DFT results

CdPbSeTe (P3m1) was studied in DFT-PBEsol, where its average volume per atom equals 35.3 Å3/atom.
CdSnO2Se (P4/mmm) was studied in PET-OMat-S (machine-learned potential), where its bulk modulus equals 81 GPa.
Within PBE+D3(BJ), As2Sb2SeTe5 (Pm) (under biaxial strain of -1% in the (001) plane) is found to have an E_strain of 1.419 meV per atom and a direction-averaged in-plane stress σip (positive for tension) of -0.798 GPa.
Within SevenNet-0 (machine-learned potential), InSc2BN4 (Cm) is found to have a lowest optical phonon frequency at Γ (imaginary shown as negative) of 90.21 cm-1.
Within vdW-DF-cx, CoCu2 (I4/mmm) (under biaxial strain of -1% in the (110) plane) is found to have a total magnetic moment per atom of 0.51 μB/atom.
Within DFT (r2SCAN), GaAl5P3As3 (P3m1) (under biaxial strain of -1% in the (0001) plane) is found to have an effective mass of electrons of 0.33 m_0.
CSi2 (Cm) was studied in SCAN, where its mean density of states in a window of roughly ±0.4 eV centred on EF equals 0.222 states/eV per atom.
Within DFT-PBEsol, Hf2TiO6 (I4/mmm) (at 8 GPa) is found to have a lattice parameter a of 3.480 Å, a c of 14.77 Å, a density ρ of 9.299 g/cm³ and an avg. NN distance rNN of 2.121 Å.
VPO5 (C2/m) (+4.5% shear strain between [010] and [100]) was studied in DFT-PBEsol, where its calculated lowest direct bandgap equals 1.988 eV.
GeSi2O6 (C222) (under uniaxial strain of -0.8% in the [100] direction) was studied in MACE-MPA-0 (machine-learned potential), where its E_strain equals 0.374 meV per atom and its uniaxial tensile stress (negative in compression) equals -1.002 GPa.
SnSi5C6 (P3m1) (-3.6% biaxial strain in the (10-10) plane, other dimensions held) was studied in DFT-PBEsol (remark: doubtful: the gap is so narrow that the bands may be inverted), where its effective mass of electrons equals 0.39 m_0.
Within DFT-PBEsol, Mg2GeSiN4 (Pc) (at a pressure of 10 GPa) is found to have a total (electronic + ionic) dielectric constant of 8.4.
ordered BaI0.25Cl1.75 (Pm) was studied in PET-OMat-S (machine-learned potential), where its average volume per atom equals 32.1 Å3/atom.
Within DFT-PBEsol, Pt2PdNiSi4 (Pm) is found to have an average volume per atom of 14.1 Å3/atom.
Cu2In3 (C2/m) was studied in DFT-PBEsol, where its lowest optical phonon frequency at Γ (imaginary shown as negative) equals 36.23 cm-1.
Co3Ag3Sn2 (Pmm2) (under biaxial strain of -2% in the (100) plane) was studied in PET-OMat-S (machine-learned potential), where its E_strain equals 3.778 meV per atom and its direction-averaged in-plane stress σip (positive for tension) equals -2.039 GPa.